Simulation summary

## orthorhombic CrB
PET-OMat-S (machine-learned potential) results
remark: without LO-TO splitting
highest zone-center phonon frequency: 823 cm⁻¹

## cubic V2Pd in Fd-3m, no. 227
r²SCAN results
density: 8.465 g/cm³
mean distance to the nearest neighbour: 2.576 Å
lattice constant a: 6.889 Å
shortest distance from Pd to another atom: 2.856 Å

## In4HgSeTe2 in P2/m
GGA-PBEsol results
bulk modulus: 45 GPa

## monoclinic AsSb3Se4Te2 in Pm, no. 6
r2SCAN+rVV10 results
remark: doubtful: the gap is so narrow that the bands may be inverted
hole mass (harmonic mean over directions): 0.231 m_e

## rhombohedral Ti2Ge3C5 in R3m, no. 160
r²SCAN results
hole mass (harmonic mean over directions): 0.494 m_e

## tetragonal VRuTaO6 in P4_2nm, no. 102
LC-ωPBE results
remark: doubtful
theoretical band gap: 6.60 eV

## tetragonal TaNiTi2 in P4/mmm, no. 123
PET-OMat-S (machine-learned potential) results
remark: without LO-TO splitting
highest zone-center phonon frequency: 255 cm⁻¹

## cubic HfCu3 in Pm-3m, no. 221, keeping the VCu3 lattice
HSE results
theoretical band gap: 0.00 eV

## triclinic Ca3SnGe2Te6 in P1, no. 1
optB88-vdW results
energy of mixing from CaGeTe2 and CaSnTe2 in the Pm structure: 0.775 meV/atom

## tetragonal TaCdAg in P4/nmm, no. 129
PET-OMat-S (machine-learned potential) results
volume: 18.8 Å³ per atom

## cristobalite-type BAsO4 in I-4, +1.2% biaxial strain in the (110) plane
RS-DDH results
theoretical smallest direct gap: 8.676 eV

## orthorhombic Ga3AlAs2Sb2 in Pmm2, no. 25
MACE-MPA-0 (machine-learned potential) results
lowest optical phonon at the zone centre (negative if imaginary): 53.27 cm⁻¹